Simulation summary

compound & space group & system & functional & remark & result & experimental value \\
\hline
TaNb2VN4 & Pmm2 & - & r²SCAN & - & calculated energy separation between the highest filled and lowest empty states 0.000 eV & - \\
Co6NiPdPt & Cm, #8 & - & PET-OMat-S (machine-learned potential) & - & bulk modulus B 165 GPa & - \\
Mo2C & Pbcn & (110) surface, 11.1 Å film & r2SCAN+SOC & - & workfunction 3.80 eV & Mo2C (phase not stated): work function = 4.74 eV \\
Y6Al2O & Fm-3m & (111) surface, 16.4 Å film & r²SCAN & - & mean NN distance 2.583 Å; slab thickness between the outermost nuclei 13.97 Å; minimum atomic pair distance r_min 2.360 Å & - \\
CuNb6Ni (100) surface & I4/mmm, #139 & 4.6 Å thick film & HSE06 & doubtful: it includes the strain energy of another functional's geometry & surface energy σ 2.17 J m-2 & - \\
Ni2SnTb2 & P4/mbm, #127 & - & HSE06 & - & calculated electronic band gap 0.00 eV & - \\
Bi2Sb2S3Te3 & P2/m & sheet, 1 layer & HISS & - & calculated direct band gap 0.831 eV & - \\
Ca2Pt3PdGe4 & C222 & - & EV93 & - & electronic density of states near the Fermi level (within about 0.4 eV) 0.465 states/eV per atom & - \\